Computed values

Compound  Symmetry  Functional  Remark  Direct absorption onset at α = 1 μm⁻¹ [eV]  Theoretical E_onset − Eg [eV]  Direct absorption onset at α = 10 μm⁻¹ [eV]  Direct optical absorption coefficient α at λ = 589 nm [per μm]  Ideal solar cell efficiency for a 0.5 μm thick absorber with direct absorption only [%]
CsNaPtF6  P312  r²SCAN shifted to the HSE06 gap + SOC  -  5.49  0.72  7.66  0.00  0.0
Na3WO4Cl  P4/nmm  r²SCAN shifted to the HSE06 gap  -  6.65  0.39  6.82  0.00  0.0
rubidium gadolinium bis(molybdate)  P-3m1  r²SCAN shifted to the HSE06 gap  -  5.56  0.05  5.77  0.00  0.0
Cd2UO5  C2/c  r²SCAN shifted to the HSE06 gap  -  4.15  0.23  4.72  0.00  0.0
Cr(BF4)F  C2/c  r²SCAN+U shifted to the HSE06 gap  -  5.32  1.18  9.60  0.00  0.0
Li2ReH9  Cm  r²SCAN shifted to the HSE06 gap  -  6.06  0.30  6.58  0.00  0.0
(H3O)CdCl3  Pnma  r²SCAN+rVV10 shifted to the HSE06 gap  -  5.13  0.15  5.96  0.00  0.0
ZnScCrO4  Imma  r²SCAN+U shifted to the HSE06 gap  -  5.03  0.40  5.44  0.00  0.0
CrZrF6  I4/mmm  r²SCAN+U shifted to the HSE06 gap  -  5.62  1.81  5.65  0.00  0.0
strontium peroxide  Pnma  r²SCAN shifted to the HSE06 gap  -  4.40  0.15  7.26  0.00  0.0
TaOF3  P42/mnm  r²SCAN+rVV10 shifted to the HSE06 gap  -  5.89  0.22  5.92  0.00  0.0
LiCaAlN2  P21/c  r²SCAN shifted to the HSE06 gap  -  4.35  0.33  4.63  0.00  0.0
Cu5Zn4Te3O18  C2/c  r²SCAN shifted to the HSE06 gap  -  2.83  0.05  3.15  0.00  6.0
NaPbAlF6  P-31c  r²SCAN shifted to the HSE06 gap  -  6.73  0.04  7.22  0.00  0.0
Tl2HgCl3F  Immm  r²SCAN+rVV10 shifted to the HSE06 gap  -  3.39  0.79  3.99  0.00  1.2
K3LaEr2Se6  C2/m  r²SCAN+rVV10 shifted to the HSE06 gap  4f levels left out  3.44  0.60  3.62  0.00  1.3
CsMnInF6  Imma  r²SCAN+U shifted to the HSE06 gap  -  4.13  0.62  7.79  0.00  0.1
KNaPdF6  P312  r²SCAN shifted to the HSE06 gap  -  4.77  0.09  6.44  0.00  0.0
Na3Ag2Br5  I4/mmm  r²SCAN+rVV10 shifted to the HSE06 gap  -  4.32  1.59  4.46  0.00  0.0
CaZnVF6  P-31c  r²SCAN+U shifted to the HSE06 gap  -  6.22  3.14  8.83  0.00  0.2
Na2LaCeF8  I-4m2  r²SCAN+U shifted to the HSE06 gap  -  5.81  1.13  10.30  0.00  0.0
difluorobenzene  P2_1/c  r²SCAN+rVV10 shifted to the HSE06 gap  -  5.46  0.01  5.53  0.00  0.0
Na2LiVCl6  R3  r²SCAN+U shifted to the HSE06 gap  -  3.11  0.14  4.26  0.00  1.5
cerium phosphate  P6_222  r²SCAN+U shifted to the HSE06 gap  -  6.63  1.92  8.25  0.00  0.0